{"compound": "Ge2SiN4", "space_group": "Imma", "system": "neutral nitrogen monovacancy (VN) (next to 2 Ge and 2 Si), 28-atom supercell, referenced to the pure elements", "method": "PET-OMat-S (machine-learned potential)", "formation enthalpy [eV]": 2.17}
{"compound": "tetragonal SrTiO3", "space_group": "I4/mcm", "system": "neutral O vacancy (4-fold site), 40-atom cell, from the pure elements", "method": "PBEsol", "formation enthalpy [eV]": 5.35}
{"compound": "TiSn3Se8", "space_group": "P-3m1", "system": "neutral Cu interstitial, 36-atom cell, from the pure elements", "method": "PBE+D3(BJ)", "formation enthalpy [eV]": 0.46}
{"compound": "Ga3AsN2", "space_group": "Cmc21", "system": "neutral gallium monovacancy (VGa) (3-fold site), 36-atom supercell, referenced to the pure elements", "method": "PBEsol", "formation enthalpy [eV]": 4.66}
{"compound": "GeAs", "space_group": "I4mm", "system": "neutral As vacancy, 32-atom cell, As-rich", "method": "vdW-DF-cx", "remark": "doubtful: it includes the strain energy of another functional's geometry", "formation enthalpy [eV]": 1.08}
{"compound": "InGa5N6 (indium gallium nitride)", "space_group": "P3m1", "system": "neutral nitrogen monovacancy (VN) (site 1 of 6), 36-atom supercell, referenced to the pure elements", "method": "PBEsol", "formation enthalpy [eV]": 3.11}
{"compound": "InAlN2", "space_group": "P3m1", "system": "neutral N vacancy (next to 4 In), 32-atom cell, from the pure elements", "method": "PBE", "remark": "doubtful: it includes the strain energy of another functional's geometry", "formation enthalpy [eV]": 0.76}
{"compound": "GaAs (gallium arsenide)", "space_group": "P-3m1", "system": "neutral arsenic antisite on the gallium site (AsGa), As-rich limit, 36-atom supercell", "method": "PBE", "formation enthalpy [eV]": 0.34}
{"compound": "zincblende ZnSe", "system": "neutral interstitial oxygen (O_i), Se-rich limit, 32-atom supercell", "method": "MACE-MPA-0+D3(BJ) (machine-learned potential)", "formation enthalpy [eV]": -0.06}
{"compound": "Ga4PAs2Sb", "space_group": "Pm", "system": "neutral antimony antisite on the arsenic site (SbAs) (site 1 of 2), (001) biaxial strain ε = -2.4% (indexed on the ordered crystal's axes), 32 atoms per cell, elemental reference states", "method": "SevenNet-0 (machine-learned potential)", "formation enthalpy [eV]": 0.59}
{"compound": "B2AlAsSb2", "space_group": "P3m1", "system": "neutral arsenic self-interstitial (As_i), 24-atom supercell, referenced to the pure elements", "method": "r²SCAN", "remark": "doubtful: it includes the strain energy of another functional's geometry", "formation enthalpy [eV]": 3.85}
{"compound": "intermetallic Ti3NbCo8", "space_group": "P-4m2", "system": "neutral titanium monovacancy (VTi) (next to 12 Co and 4 Ti), 24-atom supercell, referenced to the pure elements", "method": "PBEsol", "formation enthalpy [eV]": 3.15}
{"compound": "InGaAl4N6 (indium gallium aluminum nitride)", "space_group": "P3m1", "system": "neutral indium antisite on the aluminum site (InAl) (site 1 of 4), 36-atom supercell, referenced to the pure elements", "method": "PET-OMat-S (machine-learned potential)", "formation enthalpy [eV]": 3.16}
{"compound": "LiNbO3-type MnTiO3", "system": "neutral manganese antisite on the titanium site (MnTi), 40-atom supercell, referenced to the pure elements", "method": "PBE", "formation enthalpy [eV]": 4.18}
{"compound": "beta-GaS", "space_group": "P63/mmc", "system": "neutral Ga vacancy, under +1% of biaxial strain in the (0001) plane, 32-atom cell, Ga-rich", "method": "PBE+D3(BJ)", "formation enthalpy [eV]": 3.48}
{"compound": "VCoNiSi3", "space_group": "R3m", "system": "neutral Co-on-Si antisite (next to 3 Co and 1 Ni), 24-atom cell, from the pure elements", "method": "PBE", "remark": "doubtful: it includes the strain energy of another functional's geometry", "formation enthalpy [eV]": 1.85}
{"compound": "CaCdZn4Ge2 (calcium cadmium zinc germanide)", "space_group": "R-3m", "system": "neutral zinc antisite on the germanium site (ZnGe), 32-atom supercell, referenced to the pure elements", "method": "PBE", "formation enthalpy [eV]": 0.16}
{"compound": "Mg3Sb2", "space_group": "C2/m", "system": "neutral Sb interstitial, under -2% of biaxial strain in the (10-10) plane, 30-atom cell, Mg-rich", "method": "PBEsol", "remark": "doubtful", "formation enthalpy [eV]": 3.10}
{"compound": "2H-CuScO2", "system": "neutral oxygen monovacancy (VO), 32-atom supercell, referenced to the pure elements", "method": "LDA", "remark": "doubtful: it includes the strain energy of another functional's geometry", "formation enthalpy [eV]": 6.10}
{"compound": "Ga2AlAs3 (gallium aluminum arsenide)", "space_group": "P3m1", "system": "neutral gallium monovacancy (VGa) (site 1 of 2), 24-atom supercell, referenced to the pure elements", "method": "BLYP", "remark": "doubtful", "formation enthalpy [eV]": 2.99}
{"compound": "GeBrI", "space_group": "P3m1", "system": "neutral bromine monovacancy (VBr), 27-atom supercell, referenced to the pure elements", "method": "rev-vdW-DF2", "remark": "doubtful", "formation enthalpy [eV]": 2.81}
{"compound": "In2GaAlO6", "space_group": "R3", "system": "neutral Ga-on-Al antisite, 40-atom cell, from the pure elements", "method": "PBE", "formation enthalpy [eV]": 2.86}
{"compound": "BiSbSe2Te", "space_group": "R3m", "system": "neutral tellurium antisite on the bismuth site (TeBi), 35-atom supercell, referenced to the pure elements", "method": "r²SCAN+D3(BJ)", "formation enthalpy [eV]": 1.76}
{"compound": "intermetallic CaMg14Mn", "space_group": "Amm2", "system": "neutral magnesium monovacancy (VMg) (site 6 of 7), 32-atom supercell, referenced to the pure elements", "method": "PET-OMat-S (machine-learned potential)", "formation enthalpy [eV]": 0.68}
{"compound": "MnV2O6", "space_group": "C2/m", "system": "neutral O vacancy (site 3 of 3), 27-atom cell, from the pure elements", "method": "PBEsol", "formation enthalpy [eV]": 4.14}
{"compound": "HfTiNbN3", "space_group": "Imm2", "system": "neutral Nb-on-Ti antisite, 30-atom cell, from the pure elements", "method": "r²SCAN", "remark": "doubtful: it includes the strain energy of another functional's geometry", "formation enthalpy [eV]": 1.57}
{"compound": "Al2AsBi", "space_group": "P3m1", "system": "neutral arsenic self-interstitial (As_i), 36-atom supercell, referenced to the pure elements", "method": "PBE", "formation enthalpy [eV]": 1.31}
{"compound": "HfGe2Si3N8", "space_group": "C2", "system": "neutral silicon monovacancy (VSi) (site 1 of 2), 28-atom supercell, referenced to the pure elements", "method": "r²SCAN+rVV10", "remark": "doubtful: it includes the strain energy of another functional's geometry", "formation enthalpy [eV]": 6.88}
{"compound": "Zr2HfTiO8 (zirconium hafnium titanium oxide)", "space_group": "Immm", "system": "neutral oxygen monovacancy (VO) (next to 1 Hf and 2 Zr), 36-atom supercell, referenced to the pure elements", "method": "PBEsol", "formation enthalpy [eV]": 6.81}
{"compound": "NiAl4", "space_group": "C2/m", "system": "neutral Ni vacancy, 30-atom cell, Ni-rich", "method": "PET-OMat-S (machine-learned potential)", "formation enthalpy [eV]": 1.41}
{"compound": "intermetallic TiWAl6", "space_group": "Cmmm", "system": "neutral titanium monovacancy (VTi), 32-atom supercell, referenced to the pure elements", "method": "PBEsol", "formation enthalpy [eV]": 2.28}
{"compound": "ordered InP0.5Sb0.5", "space_group": "R3m", "system": "neutral antimony antisite on the phosphorus site (SbP), 28-atom supercell, referenced to the pure elements", "method": "MACE-MPA-0 (machine-learned potential)", "formation enthalpy [eV]": 0.03}